* SrGa2 (strontium digallide) (space group P6/mmm), r2SCAN-relaxed structure: r²SCAN+SOC + Boltzmann transport with a constant relaxation time (remark: the same calculation in r2SCAN missed its lab check on Hall coefficients for a constant mean free path; the mean Hall coefficient's sign depends on the scattering that is assumed; so anisotropic that a polycrystal's value can lie far from the mean) ordinary RH at 295 K (H ∥ a, low-field limit, negative if electron-like) -4.92 ×10⁻¹⁰ m³/C, ordinary weak-field Hall coefficient at 295 K with the field along the c axis (negative for electron-like carriers) 17.4 ×10⁻¹⁰ m³/C, direction-averaged ordinary low-field Hall coefficient RH at 295 K (negative for electrons) 2.54 ×10⁻¹⁰ m³/C
* the aqueous cleavage of the Si-N bond of Si(OH)3-NHCH3 (a cluster model of SiCN) by HF, 3 further explicit waters, etchant at 1 mol/L, associative path: r²SCAN-D4/SMD//B3LYP-D4 (remark: this method missed its lab check; ωB97M-V's Si-N barriers are far below those from measured etch rates) ΔG‡ at 25 °C (maximum rise in G from the reactants or any prior minimum) 19.4 kJ mol⁻¹, log10 of the per-bond transition state theory rate in s⁻¹ at 25 °C in 1 M etchant 9.4
* isolated neutral Ru–Au atom pair, vs. Ecm, classical scattering on the repulsive part of V(r), lowest state found: scalar-relativistic CCSD(T) (remark: not checked against measurements) diffusion cross section at 100 eV 5.23 Å²
* amorphous InGaZnO4 (cooled at 3 K/ps), O atom (bonded to 1 In, 1 Ga and 1 Zn at 1.81 to 2.09 Å), defect-free, quenched sample 1: r²SCAN with semicore states (remark: such values missed their lab check; a learned potential made the glass) oxygen-17 quadrupolar coupling C_Q 5.02 MHz
* amorphous SiO2 with 4.1 OH per nm², bis(ethylbenzene)molybdenum adsorbed on a full inhibitor layer of trimethoxy(propyl)silane (bound by Si(nPr)(OMe)3 + H* → SiC5H13O2* + CH4O; 2.8 per nm²), less one molecule per cell,, 1.45 nm² cell: rev-vdW-DF2//r²SCAN+rVV10 (remark: not checked against measurements; one patch of a glass that a learned potential made; the slab has a lower form) non-dissociative adsorption energy (negative if bound) -0.82 eV
* 4H-SiC (space group P63mc), vacancy on C's site, 4H polytype, hexagonal (h) C site, charge +2: PBEsol (remark: from a small supercell, whose images affect the defect strongly; a lower structure may have been missed; this charge state may not be the stable one) vacancy–Si distance (3 nearest Si atoms) 1.99 angstrom, vacancy–Si distance (4th nearest Si atom) 2.03 angstrom
* bare m-ZrO2(-111) surface: r²SCAN ΔSCF on r²SCAN+rVV10 geometries (remark: its lab check passed, but had no case like this; its calibration, in a metal, may not carry over) Zr 3d5/2 binding energy (interior line, about 4 Å deep, referenced to the vacuum level, calibrated to one measured line) 186.73 eV
* the reaction Cu(iPr-amd)* + O* → Cu(CH3CH(CH3)NC(CH3)NC(CH3)CH3)* + OH* on Cu(111), iPr-amd: N,N'-diisopropylacetamidinate: harmonic transition-state theory on rev-vdW-DF2 (remark: this method missed its lab check on barriers) log10 of the site-normalized forward rate constant in s⁻¹ at unit coverages, 200 °C 7.6, log10 of the site-normalized forward rate constant in s⁻¹ at unit coverages, 300 °C 8.7, log10 of the site-normalized forward rate constant in s⁻¹ at unit coverages, 400 °C 9.5, lg(k_rev/s⁻¹) at 300 °C, site-normalised, unit coverages 1.2